Computed values

compound	symmetry	system	functional	remark	γ_surf [J m⁻²]
Cu3TeSe2	Imm2, No. 44	(021) facet	DFT-r2SCAN	-	0.3
BeSiS3	C2221, No. 20	(110) facet	r2SCAN+rVV10	-	0.4
Cs2GaSb2	Pnma	(110) surface	r2SCAN+rVV10	-	0.3
hafnium tin sulfide HfSn2S4	Pbam, No. 55	(100) facet	r2SCAN+rVV10	-	0.2
LuMgAu2Sn2	P-4m2	(113) surface	DFT-r2SCAN	-	1.1
Fe5CoB2	I-4m2	(114) surface	DFT-r2SCAN	-	2.6
Hg2AgPO4	Pbam, No. 55	(100) facet	DFT-r2SCAN	-	0.6
yttrium zirconium oxide Y3ZrO6	R-3, No. 148	(10-11) facet	DFT-r2SCAN	may be polar	1.2